Calculated properties

r²SCAN predicts that cubic CoIrAl2 [#225] has a Co spin moment magnitude (with SOC) of 0.90 μB.

r²SCAN predicts that monoclinic Ba2NpO2(PO4)2 [#12] has a Np spin moment magnitude (with SOC) of 0.75 μB and a net spin moment with SOC of 0.94 μB per formula unit.